{"formula": "low-density a-InGaZnO₄ model with ρ = 5.53 g·cm⁻³", "case": "O atom (bonded to 1 In, 1 Ga and 2 Zn; 3.86 Å from the defect) at interstitial H (charge +1; as a hydroxyl; nearest metals Ga at 2.4 Å, In at 2.7 Å, Ga at 2.8 Å, Zn at 2.9 Å and In at 3.5 Å)", "xc": "r2SCAN", "remark": "such values missed their lab check; a learned potential made the glass", "¹⁷O quadrupole coupling constant (C_Q) [MHz]": -1.77, "quadrupolar asymmetry": 0.58}
{"formula": "amorphous mixed oxide of indium, gallium and zinc in the atomic proportions 3:1:1", "case": "O atom (bonded to 1 In and 2 Ga at 1.83 to 2.16 Å), quenched sample no. 1, free of defects", "xc": "r2SCAN", "remark": "such values missed their lab check; a learned potential made the glass", "¹⁷O quadrupole coupling constant (C_Q) [MHz]": 5.22, "quadrupolar asymmetry": 0.46}
{"formula": "amorphous mixed oxide of indium, gallium and zinc in the atomic proportions 4:2:3", "case": "O atom (bonded to 2 In and 2 Ga; 3.32 Å from the defect) at interstitial H (charge -1; as H on metal; nearest metals In at 1.8 Å, In at 2.2 Å, Zn at 2.4 Å, In at 2.5 Å and In at 3.1 Å)", "xc": "LAK on r2SCAN geometries", "remark": "such values missed their lab check; a learned potential made the glass; usually not the lowest form at this charge", "¹⁷O quadrupole coupling constant (C_Q) [MHz]": -2.03}
{"formula": "amorphous mixed oxide of indium, gallium and zinc in the atomic proportions 4:1:1", "case": "O atom (bonded to 4 In; 3.50 Å from the defect) at interstitial H (charge -1; as a hydroxyl; nearest metals In at 2.6 Å, In at 2.6 Å, Zn at 2.7 Å, In at 2.8 Å and In at 2.8 Å)", "xc": "LAK on r2SCAN geometries", "remark": "such values missed their lab check; a learned potential made the glass; metals trap two of the electrons, and in HSE06 such forms are almost never as stable as charge +1; the sign means little, as η is near 1", "¹⁷O quadrupole coupling constant (C_Q) [MHz]": -2.57}
{"formula": "amorphous In-Ga oxide (In:Ga = 1:5)", "case": "O atom (bonded to 3 Ga at 1.84 to 1.93 Å), defect-free, quenched sample 2", "xc": "HSE06 on r2SCAN geometries", "remark": "such values missed their lab check; a learned potential made the glass", "¹⁷O quadrupole coupling constant (C_Q) [MHz]": 6.23}
{"formula": "amorphous In-Zn oxide (In:Zn = 1:3)", "case": "O atom (of a hydroxyl; neighbours Zn at 2.12 Å (which has 5 O), Zn at 2.14 Å (4 O), In at 2.25 Å (5 O); H at 0.972 Å; 0.97 Å from the defect) at an O vacancy holding two H (charge +2; as one H on metal and a hydroxyl; the missing O was bonded to 1 In and 3 Zn; nearest metals Zn at 2.0 Å, Zn at 2.3 Å, Zn at 2.4 Å, In at 2.4 Å and Zn at 3.2 Å)", "xc": "r2SCAN", "remark": "such values missed their lab check; a learned potential made the glass", "¹⁷O quadrupole coupling constant (C_Q) [MHz]": -5.47, "quadrupolar asymmetry": 0.79}
{"formula": "a-InZnO (In:Zn = 1:1)", "case": "O atom (bonded to 2 In and 1 Zn; 3.21 Å from the defect) at an O vacancy (charge 0; the missing O was bonded to 1 In and 3 Zn; nearest metals Zn at 1.4 Å, Zn at 1.8 Å, Zn at 1.9 Å, In at 2.3 Å and Zn at 3.0 Å)", "xc": "HSE06 on r2SCAN geometries", "remark": "such values missed their lab check; a learned potential made the glass", "¹⁷O quadrupole coupling constant (C_Q) [MHz]": 4.93}
{"formula": "amorphous mixed oxide of indium, gallium and zinc in the atomic proportions 3:1:2", "case": "O atom (bonded to 2 In and 1 Ga; 3.60 Å from the defect) at interstitial H (charge +1; as a hydroxyl; nearest metals Ga at 2.4 Å, In at 2.6 Å, In at 2.6 Å, Zn at 2.7 Å and In at 2.8 Å)", "xc": "r2SCAN", "remark": "such values missed their lab check; a learned potential made the glass", "¹⁷O quadrupole coupling constant (C_Q) [MHz]": 5.60, "quadrupolar asymmetry": 0.25}
{"formula": "amorphous mixed oxide of indium, gallium and zinc in the atomic proportions 2:3:1", "case": "O atom (bonded to 1 In and 2 Ga at 1.83 to 2.09 Å), quenched sample no. 1, free of defects", "xc": "r2SCAN with semicore states", "remark": "such values missed their lab check; a learned potential made the glass", "¹⁷O quadrupole coupling constant (C_Q) [MHz]": 4.52}
{"formula": "a-InGaO (In:Ga = 2:1)", "case": "O atom (bonded to 3 In; 3.78 Å from the defect) at interstitial H (charge -1; as a hydroxyl; nearest metals Ga at 2.4 Å, In at 2.4 Å, Ga at 2.4 Å, In at 2.7 Å and Ga at 2.7 Å)", "xc": "LAK on r2SCAN geometries", "remark": "such values missed their lab check; a learned potential made the glass; the structure isn't a minimum in HSE06; metals trap two of the electrons, and in HSE06 such forms are almost never as stable as charge +1", "¹⁷O quadrupole coupling constant (C_Q) [MHz]": 4.55}
{"formula": "amorphous In-Ga-Zn oxide (In:Ga:Zn = 1:3:2)", "case": "O atom (bonded to 2 Ga and 1 Zn; 3.11 Å from the defect) at an O vacancy holding one H (charge -1; as H on metal; the missing O was bonded to 1 Ga and 3 Zn; nearest metals Ga at 1.6 Å, Zn at 1.6 Å, Ga at 2.0 Å, Ga at 3.2 Å and Ga at 3.3 Å)", "xc": "LAK on r2SCAN geometries", "remark": "such values missed their lab check; a learned potential made the glass; it may ionize in a larger cell; metals trap two of the electrons, and in HSE06 such forms are almost never as stable as charge +1", "¹⁷O quadrupole coupling constant (C_Q) [MHz]": -3.39}
{"formula": "Ga₂O₃ in the amorphous phase", "case": "O atom (bonded to 3 Ga; 3.68 Å from the defect) at an O vacancy holding one H (charge +1; as H on metal; the missing O was bonded to 3 Ga; nearest metals Ga at 1.8 Å, Ga at 1.9 Å, Ga at 2.4 Å, Ga at 3.3 Å and Ga at 3.6 Å)", "xc": "HSE06 on r2SCAN geometries", "remark": "such values missed their lab check; a learned potential made the glass", "¹⁷O quadrupole coupling constant (C_Q) [MHz]": 7.22}